{"formula": "gas-phase reaction MoF → Mo + F", "xc": "a collision-limit estimate on ωB97M-V//PBE0-D3(BJ)", "remark": "not checked against measurements", "upper bound on log10(k∞/s⁻¹) at 200 °C": -37.3, "upper bound on log10(k∞/s⁻¹) at 300 °C": -28.2, "upper bound on log10(k∞/s⁻¹) at 400 °C": -21.8}